Simulation summary

EuCs₂I₂Cl₂ (space group I4/mmm, No. 139) by r²SCAN+rVV10 → electron mass (in the ab plane) 0.44 m_e